First-principles data

r2SCAN+SOC predicts that Al replacing Cd (site 3 of 3) in AsCd$_3$I$_3$ (Pm) (1 in 12) (remark: doubtful: it includes the strain energy of another functional's geometry) has a ΔE$_{sub}$ of 0.93 eV.

LDA predicts that Fe substituting for Ni (4-fold site) in Y2RhNi3Ga4 (C222) (1 in 9) (remark: doubtful: it includes the strain energy of another functional's geometry) has a ΔE$_{sub}$ of 0.93 eV.

GGA-PBEsol gives Zr replacing Hf in Be$_{17}$Hf$_2$ (R$\bar{3}$m) (1 in 4) a ΔE$_{sub}$ of -0.15 eV.

r2SCAN+SOC gives In replacing Ga in Al$_3$Ba$_3$Ga$_2$ (P6$_3$/mmc) (1 in 8) a ΔE$_{sub}$ of 0.03 eV.

HSE gives P substituting for Te (next to 2 Cu) in YCuTe2 (P2/m) (1 in 16) a ΔE$_{sub}$ of 1.14 eV.

r2SCAN+rVV10 predicts that Mo replacing W in ε-CW$_2$ (1 in 18) has a ΔE$_{sub}$ of -0.24 eV.

LDA gives Sr replacing Ir in arsenopyrite-type IrN$_2$ (1 in 12) (remark: doubtful: it includes the strain energy of another functional's geometry) a ΔE$_{sub}$ of 1.33 eV.

r2SCAN+rVV10 predicts that Sb replacing Se (next to 3 Hf) in Hf$_2$S$_4$Se$_2$Zr (P3m1) (1 in 8) (remark: doubtful: it includes the strain energy of another functional's geometry) has a ΔE$_{sub}$ of 2.80 eV.

rVV10 gives Sb substituting for W (site 4 of 4) in W2SSe3 (P3m1) (1 in 12) a ΔE$_{sub}$ of 4.26 eV.

r²SCAN predicts that Y replacing W in NiO$_4$W (P2/c) (1 in 4) (remark: not the ground state; doubtful) has a ΔE$_{sub}$ of 1.31 eV.

rev-vdW-DF2 predicts that Mg replacing Pd (site 2 of 3) in vysotskite (PdS) (1 in 16) (remark: doubtful: it includes the strain energy of another functional's geometry) has a ΔE$_{sub}$ of -1.50 eV.

GGA-PBEsol gives Zn substituting for Cu in TiCuAl (I4mm) (1 in 9) a ΔE$_{sub}$ of 0.10 eV.

HSE predicts that P replacing N (next to 2 Hf, 3 Sc and 1 Zr) in Hf$_3$N$_8$Sc$_4$Zr (R$\bar{3}$m) (1 in 16) (remark: doubtful: it includes the strain energy of another functional's geometry) has a ΔE$_{sub}$ of 3.37 eV.

HSE predicts that Si replacing Al (site 1 of 2) in Al$_2$NiRh (P4/mmm) (1 in 12) (remark: doubtful: it includes the strain energy of another functional's geometry) has a ΔE$_{sub}$ of 0.84 eV.

GGA-PBEsol gives Zr replacing Ga in wurtzite GaN (P6$_3$mc) (1 in 18) a ΔE$_{sub}$ of 0.14 eV.

r²SCAN predicts that As replacing Mg in layered hexagonal MgMoN$_2$ (1 in 8) has a ΔE$_{sub}$ of 6.93 eV.

MACE-MPA-0 (machine-learned potential) predicts that Fe replacing Cu in Cu$_2$Mg$_3$Y$_3$Zn (P31m) (1 in 6) has a ΔE$_{sub}$ of 0.94 eV.

rVV10 predicts that Ag replacing Pt (site 1 of 3) in Na$_3$Pt$_{10}$Si$_5$ (R32) (1 in 20) has a ΔE$_{sub}$ of 0.52 eV.

r²SCAN predicts that Cu substituting for Rh in Mg2RhAu (Fm-3m) (1 in 8) has a ΔE$_{sub}$ of 0.87 eV.

rVV10 predicts that Bi replacing Se in Pd$_2$S$_3$Se (P2$_1$) (1 in 4) has a ΔE$_{sub}$ of 0.31 eV.

GGA-PBEsol predicts that W substituting for Zr in HfZrAl4 (F-43m) (1 in 4) has a ΔE$_{sub}$ of 2.26 eV.

HSE predicts that Hg replacing Ga in Al$_3$As$_3$GaP (Pmm2) (1 in 4) (remark: doubtful: it includes the strain energy of another functional's geometry) has a ΔE$_{sub}$ of 2.19 eV.

r2SCAN+SOC predicts that Rb replacing K (site 1 of 2) in K$_3$O$_9$PbTa$_2$ (P$\bar{3}$m1) (1 in 6) has a ΔE$_{sub}$ of 0.37 eV.

GGA-PBEsol gives Br replacing Mg in α-C$_3$Mg$_2$ (1 in 16) a ΔE$_{sub}$ of 3.57 eV.